Computed values

With HSE06-D3(BJ)//r²SCAN+rVV10 with a ωB97M-V cluster correction, we obtain for the etch step Cl2(g) → Cl (on its neighbour Si) + Cl (on the site's own Si), with the surface's Si-Si (the named bond) parted (the first reaction of Cl2 near the Si-Si dimer bond of (*Si)2(*SiH)SiH) on Si(100)-(2×1), with one H on each dimer atom (1.18 nm² cell) (remark: r2SCAN+rVV10 missed its lab check on barriers; another bond may react more easily) a forward activation barrier starting from the adsorbed reactant of 0.84 eV, an energy of the TS referenced to the separated reactants of 0.63 eV, an activation energy of the reverse reaction of 4.23 eV and an overall barrier height, max(E$_j$ − E$_i$) for state j after state i of 0.84 eV.
Calculations on a Pca2_1 HfO$_2$ (001) slab in vacuum (6 cation layers) (polar axis c, with 2 NH3 taken up on each face per 26 Å² cell, faces named by its polarization as cut) with LDA on r²SCAN+rVV10 geometries (remark: not checked against measurements; the film left that phase as it relaxed, and what it became depends on the search; sensitive to the arrangement of H) yield a vacuum level on the side the polarization points toward minus that on the opposite side of 0.01 eV.
With GGA-PBEsol, we obtain for D019 Mg$_3$Sn (r2SCAN structure) a ballistic conductance per unit area across the (0001) plane of 0.756 ×10¹⁵ S/m², a ballistic conductance per unit area across the (10$\bar{1}$0) plane of 0.660 ×10¹⁵ S/m², a ballistic conductance per unit area across the (11$\bar{2}$0) plane of 0.670 ×10¹⁵ S/m² and a ballistic conductance per unit area across the (10$\bar{1}$1) plane of 0.721 ×10¹⁵ S/m².
With HSE06-D3(BJ)//r²SCAN+rVV10, we obtain for the reaction GeCl4 → GeCl3* + Cl* on OH-terminated amorphous Al$_2$O$_3$ (7.2 OH nm⁻²) (1.11 nm² cell) (remark: not checked against measurements; a product has no bond to the surface, and might desorb; one patch of a glass that a learned potential made; the slab has a lower form) a ΔE$_{rxn}$ (separated reactants → adsorbed products) of -1.19 eV.
With r²SCAN, we obtain for the V_Os–Cl complex in Al1 Os1 (Pm$\bar{3}$m, no. 221) (Cl next to 8 Al and 5 Os) a Bader charge on Cl of -0.88 e and a chlorine atomic volume V from Bader partitioning of 17.3 Å3.
Calculations on the reaction O-H* + Hf(NMe2)4 → O-Hf(NMe2)3* + HNMe2 (Hf(NMe2)4 = tetrakis(dimethylamido)hafnium) at a full inhibitor layer of bis(dimethylamino)dimethylsilane (bound by SiMe2(NMe2)2 + H* → SiC4H12N* + C2H7N; 2.1 per nm²), less one molecule per cell, on OH-terminated amorphous SiO$_2$ (4.1 OH nm⁻²) (1.45 nm² cell, gas at 10 Pa) with transition-state theory on rev-vdW-DF2//r²SCAN+rVV10 (remark: not checked against measurements; one patch of a glass that a learned potential made; the reference layer relaxed to a lower form; the slab has a lower form; with estimated vibrations) yield an E$_A$ (Arrhenius) for volatile product desorption at 250 °C of 0.40 eV and a decadic logarithm of the rate constant for release of the gaseous product from the surface in s⁻¹ at 250 °C of 13.0.
Calculations on an F atom (in CF2; bonded to C; one of 2 alike) of reacted CF3 (split into CF2 (on Co and Si) and F (on Si)) on uncovered (111) face of CoSi$_2$ with a terminal silicon–cobalt–silicon trilayer (coverage 0.91 per nm²) with r²SCAN on r²SCAN+rVV10 geometries (remark: other products may be lower) yield a F Bader charge (ground state) of -0.67 e, a QTAIM charge of F in the presence of the core hole, including the hole's charge of 0.02 e and an increase in the adsorbate's Bader electron population with the core hole (an overestimate of the charge transfer) of 0.67.
With RPBE//rev-vdW-DF2, we obtain for the loss of one H atom from adsorbed CH$_2$OH to the Al/Rh-terminated RhAl(110) surface, leaving CHOH* and H* an energy barrier for the surface reaction from the adsorbed initial state of 0.75 eV.